DFT results

PET-OMAD-S (machine-learned potential) gives InSnSb (R3m) a cell volume per atom of 28.9 A^3/atom.
r2SCAN predicts that cubic Bi2 Ir2 O7 (Fd$\bar{3}$m) (+0.75% (111) biaxial strain) has a cell volume per atom of 12.7 A^3/atom.
r2SCAN+D3(BJ) gives monoclinic C$_{2}$H$_{4}$N$_{2}$S$_{2}$ (P2$_{1}$/c) (under 2 GPa pressure) a cell volume per atom of 10.9 A^3/atom.
HSE06 gives Zr2NiGeSi (C2/m) (+1.2% biaxial strain in the (001) plane) a cell volume per atom of 16.5 A^3/atom.